Simulation summary

rhombohedral barium titanate by r2SCAN+rVV10 → density 6.03 g/cm³, energy above competing phases -49 meV/atom, cohesive energy 6.63 eV/atom; vs measured: BaTiO3 (P4mm): density 5.9 g/cm³
MgPdGa [Pnma] by DFT-r2SCAN → density 6.75 g/cm³, cohesive energy 3.48 eV/atom, states at Fermi level 0.288 per eV per atom